Simulation summary

SevenNet-l3i5 (machine-learned potential) predicts that a neutral O vacancy defect (VO) (next to 2 Zr) in Ba2O6SnZr (space group #123) (30-atom cell, from the pure elements) has a defect formation energy of 5.8 eV.
PBE gives a neutral Si vacancy (site 9 of 11) in GeSi11 (space group P3m1) (36-atom cell, Si-rich) a defect formation energy of 3.5 eV.
r2SCAN predicts that neutral H at an interstitial site (H_i) in NaCl-type tin antimonide (32-atom cell, Sb-rich) has a defect formation energy of 0.9 eV.
PBE predicts that a neutral Sr interstitial (Sr_i) in strontium acetylide-II (24-atom cell, Sr-rich) has a defect formation energy of 3.1 eV.
r2SCAN+D4 gives a neutral Te vacancy in tetradymite-type Sb2SeTe2 (space group R-3m) (35-atom cell, from the pure elements) (remark: doubtful: it includes the strain energy of another functional's geometry) a defect formation energy of 1.6 eV.
SevenNet-l3i5 (machine-learned potential) gives a neutral I vacancy defect (VI) in bismuth selenide iodide (space group #62) (24-atom cell, from the pure elements) (remark: doubtful: it includes the strain energy of another functional's geometry) a defect formation energy of 1.1 eV.
SCAN predicts that a neutral Ta interstitial (Ta_i) in Ba2LaO6Ta (space group #12) (30-atom cell, from the pure elements) (remark: doubtful: it includes the strain energy of another functional's geometry) has a defect formation energy of 8.0 eV.
PBE+D3(BJ) gives a neutral W-on-Mo antisite (WMo) (next to 6 S) in MoS3SeW (space group #156) (36-atom cell, from the pure elements) a defect formation energy of 0.2 eV.
LDA gives a neutral Se vacancy defect (VSe) (site 1 of 4) in GaIn3Se4 (space group #8) (under +1% of biaxial strain in the (10-10) plane, 32-atom cell, from the pure elements) (remark: doubtful: it includes the strain energy of another functional's geometry) a defect formation energy of 2.7 eV.
PBEsol predicts that a neutral O vacancy defect (VO) (site 1 of 2) in GeO4Si (space group #20) (24-atom cell, from the pure elements) (remark: doubtful: it includes the strain energy of another functional's geometry) has a defect formation energy of 3.9 eV.
r2SCAN gives a neutral Mg vacancy defect (VMg) in GaMgO4Sc (space group #74) (28-atom cell, from the pure elements) a defect formation energy of 9.5 eV.
MACE-MPA-0+D3(BJ) (machine-learned potential) gives a neutral Ga vacancy defect (VGa) in chalcopyrite silver gallium disulfide (32-atom cell, from the pure elements) a defect formation energy of 4.2 eV.
PBE predicts that a neutral Se vacancy defect (VSe) (site 4 of 4) in MgSSeZn (space group #156) (48-atom cell, from the pure elements) has a defect formation energy of 3.4 eV.
PBE predicts that a neutral Ga-on-In antisite (GaIn) (site 1 of 2) in Ga3In2N5 (space group #160) (30-atom cell, from the pure elements) (remark: doubtful: it includes the strain energy of another functional's geometry) has a defect formation energy of -1.8 eV.
PBEsol gives a neutral N vacancy defect (VN) (site 2 of 5) in HfN5TiZr3 (space group #160) (40-atom cell, from the pure elements) (remark: doubtful: it includes the strain energy of another functional's geometry) a defect formation energy of 3.4 eV.
PET-MAD-S 1.6 (machine-learned potential) predicts that a neutral Sn vacancy defect (VSn) in SnTeZr (space group #129) (24-atom cell, from the pure elements) has a defect formation energy of 1.0 eV.